First-principles data

HfSiO4 [P-421m] / HSE06@PBE / calculated smallest direct gap 5.085 eV
Rb2AgPO4 [P21/m], at 9 GPa / PBE0@PBE / calculated smallest direct gap 5.292 eV
Y₂ScAlO₆ [P4/mmm] / DFT (r2SCAN) / calculated smallest direct gap 2.953 eV
Sr₂BiTaO₆ [Pmm2] / HSE06@PBE / calculated smallest direct gap 3.335 eV
InAl₂P₃ [P3m1] / WC / calculated smallest direct gap 1.786 eV
Zr₃TiO₈ [Pmm2] / HSEsol / calculated smallest direct gap 4.444 eV
In2PAs [P-4m2] / DFT (LDA) (remark: doubtful: the gap is so narrow that the bands may be crossed or inverted) / calculated smallest direct gap 0.095 eV
cubic Rb3Bi [Fm-3m], +1.5% uniaxial strain along [111], other dimensions held / SCAN / calculated smallest direct gap 0.519 eV
WMo₃S₆Se₂ [Cm], biaxially strained by +4.5% in the (100) plane, cell otherwise fixed / GFN1-xTB (tight binding) (remark: doubtful: it relaxed to a cell whose proportions differ from the given one's by over 8%) / calculated smallest direct gap 0.858 eV
InGaAlN3 [P3m1] / optB88-vdW / calculated smallest direct gap 0.791 eV
CsRbGe₂I₆ [P4/mmm] / DFT (PBEsol) / calculated smallest direct gap 0.312 eV
SrPbTi₂O₆ [P4/mmm], -2% (001) biaxial strain / HSE03 / calculated smallest direct gap 2.984 eV
Zr₂HfO₆ [I4/mmm], external pressure of 1.5 GPa / HSE06@PBE / calculated smallest direct gap 5.564 eV
MgZnSiGeO₆ [R3], +0.5% uniaxial deformation along [0001] / DFT (PBE) / calculated smallest direct gap 3.418 eV
Pb₂ZrTiO₆ [P4mm], -1% (100) biaxial strain / HSEsol / calculated smallest direct gap 3.935 eV
WSeTe, sheet, on the lattice of TiSeTe / hybrid DFT (HSE06) / calculated smallest direct gap 1.155 eV
K₄ZnAsP [R3m], +3% uniaxial deformation along [112̄0] / PBE0@PBE / calculated smallest direct gap 2.121 eV
WMoS₄, two-dimensional structure, uniaxial strain of +2% parallel to the shortest primitive vector / WC / calculated smallest direct gap 1.743 eV
AlPO₄ [P6₃mc], -1.2% (0001) biaxial strain / PBE+D4 / calculated smallest direct gap 5.614 eV
InGa₂AlO₆ [R3] / HSE06@PBE / calculated smallest direct gap 4.554 eV
Ba2TiSnO6 [P4/mmm], +4.5% biaxial strain in the (001) plane, other dimensions held / DFT (PBE) / calculated smallest direct gap 1.165 eV
RbLiBi2O6 [R3] / HSE06@PBE / calculated smallest direct gap 0.583 eV
LaAgO₂ [R3̄m] / revTPSS / calculated smallest direct gap 3.162 eV
Pb₂GeSSe₂ [Immm], at the lattice parameters of Pb₂SnSSe₂ / SCAN / calculated smallest direct gap 0.364 eV
CdSnMgO₃ [P4mm], external pressure of 6 GPa / GW (G0W0@PBE) / calculated smallest direct gap 2.046 eV
Cd2TiSnO6 [R3], +1% biaxial strain in the (0001) plane / hybrid DFT (HSE06) / calculated smallest direct gap 3.853 eV
tetragonal PbTiO3 [P4mm], -1.2% uniaxial strain along [100] / GW (G0W0@PBE) / calculated smallest direct gap 4.308 eV
SnSe2, sheet / DFT (LDA) / calculated smallest direct gap 1.127 eV
Sn₃SiO₈ [P2/m] / DFT (PBEsol) / calculated smallest direct gap 1.351 eV
CdZnO₂ [P3m1] / HSE06+D3(BJ) / calculated smallest direct gap 1.177 eV
Sn₃Ge₅ [P3m1], external pressure of 1 GPa / DFT (r2SCAN) (remark: doubtful: the gap is so narrow that the bands may be crossed or inverted) / calculated smallest direct gap 0.536 eV
WMo₃S₃Te₅ [Pm], +0.8% (001) biaxial strain / HSE06@PBE / calculated smallest direct gap 1.387 eV